1. C₁₂H₂₀Cl₂PtS₂ (P2₁/c): r²SCAN+rVV10 average Bader volume of Pt 22.4 Å^3, average Bader volume of C 8.3 Å^3, average Bader volume of H 6.4 Å^3, average Bader volume of S 20.5 Å^3, average Bader volume of Cl 31.7 Å^3
2. La4Au2O9 (Pbcn): DFT-r2SCAN average Bader volume of La 18.7 Å^3, average Bader volume of Au 16.7 Å^3, average Bader volume of O 13.9 Å^3
3. C₂₈H₂₈N₂O₈ (P-1): r²SCAN+rVV10 average Bader volume of C 8.7 Å^3, average Bader volume of H 6.7 Å^3, average Bader volume of O 16.2 Å^3, average Bader volume of N 14.6 Å^3
4. Ti₃Ir₂Ga₃ (P-62m): DFT-r2SCAN average Bader volume of Ti 9.7 Å^3, average Bader volume of Ir 21.7 Å^3, average Bader volume of Ga 17.7 Å^3
5. Hf₂AsN (R3m): DFT-r2SCAN average Bader volume of Hf 13.1 Å^3, average Bader volume of As 22.1 Å^3, average Bader volume of N 12.7 Å^3
6. C₉H₁₀O₄ (P-1): r²SCAN+rVV10 average Bader volume of C 9.0 Å^3, average Bader volume of H 5.6 Å^3, average Bader volume of O 14.6 Å^3
7. MgCo₄O₈ (R3m): r²SCAN+U average Bader volume of Mg 4.5 Å^3, average Bader volume of Co 7.8 Å^3, average Bader volume of O 12.2 Å^3
8. Cr3BO6 (Pnma): r²SCAN+U average Bader volume of Cr 7.8 Å^3, average Bader volume of B 1.2 Å^3, average Bader volume of O 11.2 Å^3
9. TiMn₃Ir₂Al₂ (P-4m2): DFT-r2SCAN average Bader volume of Ti 9.3 Å^3, average Bader volume of Mn 12.3 Å^3, average Bader volume of Ir 26.6 Å^3, average Bader volume of Al 6.7 Å^3
10. KBiGa₂I₆ (R3): r²SCAN+rVV10 average Bader volume of K 23.2 Å^3, average Bader volume of Bi 24.8 Å^3, average Bader volume of Ga 23.9 Å^3, average Bader volume of I 52.0 Å^3
11. Nb₁₀Ge₆P (P-31m): DFT-r2SCAN average Bader volume of Nb 15.1 Å^3, average Bader volume of Ge 18.6 Å^3, average Bader volume of P 17.4 Å^3
12. CaAg₂ (P6/mmm): DFT-r2SCAN average Bader volume of Ca 14.8 Å^3, average Bader volume of Ag 27.6 Å^3
13. Sr₉Ni₇O₂₁ (R-3c): r²SCAN+U average Bader volume of Sr 15.9 Å^3, average Bader volume of Ni 7.8 Å^3, average Bader volume of O 12.7 Å^3
14. Rb₂CdNiF₆ (Fm-3m): r²SCAN+U average Bader volume of Rb 23.2 Å^3, average Bader volume of Cd 13.6 Å^3, average Bader volume of Ni 8.7 Å^3, average Bader volume of F 13.9 Å^3
15. AlCr2VS6 (R3): DFT-r2SCAN average Bader volume of Al 4.6 Å^3, average Bader volume of Cr 9.8 Å^3, average Bader volume of V 9.6 Å^3, average Bader volume of S 23.1 Å^3
16. Hf2ZrBi (P4/mmm): DFT-r2SCAN average Bader volume of Hf 21.3 Å^3, average Bader volume of Zr 19.2 Å^3, average Bader volume of Bi 29.5 Å^3